Calculated properties

LAK on r2SCAN geometries run on amorphous InGaZnO4 of low density (5.24 g/cm³), In atom (bonded to 5 O; 3.57 Å from the defect) at an O vacancy holding one H (charge +1; as H on metal; the missing O was bonded to 2 In and 2 Zn; nearest metals In at 2.2 Å, Zn at 2.3 Å, Zn at 3.2 Å, In at 3.3 Å and Ga at 3.5 Å) (remark: such values missed their lab check, which had only other elements; a learned potential made the glass; includes a lasting rearrangement of the glass; the sign means little, as η is near 1) finished: quadrupole coupling constant C_Q of ¹¹⁵In = 230 MHz
LAK on r2SCAN geometries run on a-InGaZnO (In:Ga:Zn = 2:1:1), In atom (with a share of the trapped electrons; neighbours O at 2.11, 2.17, 2.28, 2.40 and 2.44 Å; nearest metal Zn at 2.81 Å; 2.78 Å from the defect) at interstitial H (charge -1; as a hydroxyl; nearest metals Ga at 2.3 Å, Zn at 2.5 Å, In at 2.7 Å, In at 2.8 Å and Zn at 2.8 Å) (remark: such values missed their lab check, which had only other elements; a learned potential made the glass; it may ionize in a larger cell; metals trap two of the electrons, and in HSE06 such forms are almost never as stable as charge +1; includes a lasting rearrangement of the glass) finished: quadrupole coupling constant C_Q of ¹¹⁵In = -258 MHz, electric field gradient asymmetry parameter = 0.52
r2SCAN run on a-InGaZnO (In:Ga:Zn = 4:2:3), In atom (bonded to 6 O; 3.67 Å from the defect) at an O vacancy holding one H (charge -1; as H on metal; the missing O was bonded to 2 In and 1 Zn; nearest metals In at 1.7 Å, In at 2.1 Å, Zn at 2.1 Å, In at 3.4 Å and In at 3.5 Å) (remark: such values missed their lab check, which had only other elements; a learned potential made the glass; metals trap two of the electrons, and in HSE06 such forms are almost never as stable as charge +1; the sign means little, as η is near 1) finished: quadrupole coupling constant C_Q of ¹¹⁵In = 91 MHz, electric field gradient asymmetry parameter = 0.91
r2SCAN with semicore states run on glassy In2O3, In atom (bonded to 6 O at 2.10 to 2.40 Å), pristine structure from quench run 3 (remark: such values missed their lab check, which had only other elements; a learned potential made the glass) finished: quadrupole coupling constant C_Q of ¹¹⁵In = -224 MHz
HSE06 on r2SCAN geometries run on amorphous In-Ga-Zn oxide (In:Ga:Zn = 2:1:2), In atom (bonded to 5 O; to 6 O without the defect; 2.44 Å from the defect) at an O vacancy (charge +2; the missing O was bonded to 2 In and 2 Zn; nearest metals In at 2.4 Å, Zn at 2.7 Å, In at 2.8 Å, Zn at 3.2 Å and In at 3.6 Å) (remark: such values missed their lab check, which had only other elements; a learned potential made the glass; includes a lasting rearrangement of the glass) finished: quadrupole coupling constant C_Q of ¹¹⁵In = -233 MHz
r2SCAN run on a-InGaZnO (In:Ga:Zn = 5:1:3), In atom (bonded to 6 O at 2.14 to 2.45 Å), pristine structure from quench run 4 (remark: such values missed their lab check, which had only other elements; a learned potential made the glass) finished: quadrupole coupling constant C_Q of ¹¹⁵In = -85 MHz, electric field gradient asymmetry parameter = 0.33
r2SCAN run on amorphous In-Ga-Zn oxide (In:Ga:Zn = 1:1:2), In atom (with a share of the trapped electrons; neighbours O at 2.19, 2.22, 2.23 and 2.42 Å; nearest metal Zn at 2.85 Å; 3.47 Å from the defect) at an O vacancy holding one H (charge -1; as H on metal; the missing O was bonded to 1 In, 1 Ga and 2 Zn; nearest metals Zn at 2.0 Å, Ga at 2.0 Å, In at 2.1 Å, Zn at 2.3 Å and Zn at 3.4 Å) (remark: such values missed their lab check, which had only other elements; a learned potential made the glass; it may ionize in a larger cell; metals trap two of the electrons, and in HSE06 such forms are almost never as stable as charge +1) finished: quadrupole coupling constant C_Q of ¹¹⁵In = 382 MHz, electric field gradient asymmetry parameter = 0.54
HSE06 on r2SCAN geometries run on amorphous In-Ga oxide (In:Ga = 3:1), In atom (bonded to 6 O; 3.19 Å from the defect) at interstitial H (charge -1; as a hydroxyl; nearest metals In at 2.6 Å, In at 2.6 Å, In at 3.2 Å, Ga at 3.2 Å and In at 3.3 Å) (remark: such values missed their lab check, which had only other elements; a learned potential made the glass; it may ionize in a larger cell; metals trap two of the electrons, and in HSE06 such forms are almost never as stable as charge +1) finished: quadrupole coupling constant C_Q of ¹¹⁵In = -195 MHz
LAK on r2SCAN geometries run on amorphous indium zinc oxide with an atomic In:Zn ratio of 1:5, In atom (bonded to 5 O at 2.13 to 2.30 Å), pristine structure from quench run 2 (remark: such values missed their lab check, which had only other elements; a learned potential made the glass) finished: quadrupole coupling constant C_Q of ¹¹⁵In = 234 MHz
r2SCAN run on a-InGaZnO (In:Ga:Zn = 3:1:2), In atom (bonded to 5 O at 2.05 to 2.34 Å), pristine structure from quench run 6 (remark: such values missed their lab check, which had only other elements; a learned potential made the glass) finished: quadrupole coupling constant C_Q of ¹¹⁵In = -215 MHz, electric field gradient asymmetry parameter = 0.80
LAK on r2SCAN geometries run on a-InGaZnO (In:Ga:Zn = 4:1:1), In atom (bonded to 6 O; 3.60 Å from the defect) at interstitial H (charge -1; as H on metal; nearest metals In at 1.9 Å, In at 2.1 Å, In at 2.9 Å, In at 3.0 Å and Zn at 3.4 Å) (remark: such values missed their lab check, which had only other elements; a learned potential made the glass; usually not the lowest form at this charge; the sign means little, as η is near 1) finished: quadrupole coupling constant C_Q of ¹¹⁵In = -238 MHz
LAK on r2SCAN geometries run on a-InGaZnO (In:Ga:Zn = 10:1:1), In atom (bonded to 6 O; 3.31 Å from the defect) at an O vacancy holding one H (charge -1; as H on metal; the missing O was bonded to 4 In; nearest metals In at 1.7 Å, In at 1.9 Å, In at 2.2 Å, In at 3.1 Å and In at 3.7 Å) (remark: such values missed their lab check, which had only other elements; a learned potential made the glass; it may ionize in a larger cell; metals trap two of the electrons, and in HSE06 such forms are almost never as stable as charge +1) finished: quadrupole coupling constant C_Q of ¹¹⁵In = 154 MHz